Q: What does rev-vdW-DF2 give for Hf2TaSe6 (space group C2/m) (remark: without LO-TO splitting)?
A: The ω_max(Γ) is 232 cm⁻¹.

Q: What does mBEEF give for N2 Se1 Th2(11-20) surface (space group P-3m1) (4.0 Å thick film) (remark: doubtful: it includes the strain energy of another functional's geometry)?
A: The E_surf is 0.94 J m⁻².

Q: What does LDA give for a Bi dopant on a Sb site in Al5 As3 N1 Sb1 (space group P1) (1 of 4 replaced)?
A: The calculated HOMO-LUMO energy gap ΔEHL is 0.000 eV.

Q: What does r²SCAN give for the (101) surface of CoPd4Al5 (space group P4/mmm) (5.8 Å film)?
A: The N(E) within ~0.2 eV of EF is 0.410 states/eV per atom, the spin polarization near the Fermi level is -6.28 % and the max. atomic spin moment ms is 0.743 μB.

Task: estimate the r²SCAN result for Pt1 Sc2 Sn1 (space group P2_1/m).
Answer: volume 20.8 Å³ per atom

Q: What does HSE give for a neutral Hg vacancy (site 1 of 2) in Cd2HgSeTe2 (space group P3m1) (36-atom cell)?
A: The calculated largest energy gap near the Fermi level is 0.327 eV, the calculated HOMO-LUMO energy gap ΔEHL is 0.000 eV and the max. atomic spin moment ms is 0.000 μB.

Q: What does r²SCAN+D3(BJ) give for an In dopant on a Sn site in S2 Se2 Sn1 V1 (space group P-3m1) (1 of 4 replaced)?
A: The a-axis lattice constant is 3.569 Å, the c is 11.53 Å, the average distance from the dopant site to its 6 nearest neighbors is 2.574 Å and the change in average atomic volume is -2.808 %.

Q: What does HSE12s give for a (10-11) surface slab of Al2 Co1 Ni2 (thickness t ≈ 9 Å (ordered-cell indices), Cu substitution at the outermost Al sites)?
A: The N(E) within ~0.2 eV of EF is 0.249 states/eV per atom, the spin polarization near the Fermi level is 5.93 % and the max. atomic spin moment ms is 1.943 μB.

Task: estimate the LDA result for a neutral Se-on-Sn antisite defect in Ag2 Cu1 Se4 Sn1 (space group I-42m) (32-atom supercell).
Answer: N(E) within ~0.4 eV of EF 0.489 states/eV per atom

Task: estimate the LDA (VWN) result for Ir1 Sn2 (space group Fm-3m).
Answer: N(E) within ~0.4 eV of EF 0.458 states/eV per atom

Task: estimate the GGA-PBEsol result for Cu5GaAl2 (space group I4/mmm).
Answer: volume 12.4 Å³ per atom

Task: estimate the r²SCAN+rVV10 result for the (110) surface of CoNi2 (space group C2/c) (10.6 Å film) (remark: doubtful: it includes the strain energy of another functional's geometry).
Answer: E_surf 3.07 J m⁻²